## Al$_2$Cu$_3$RhTi$_2$ (No. 156)
PET-OMat-S (machine-learned potential) results
heat of formation: -0.40 eV atom⁻¹

## NbNi$_2$PdSi$_4$ (No. 6)
DFT-PBEsol results
heat of formation: -0.52 eV atom⁻¹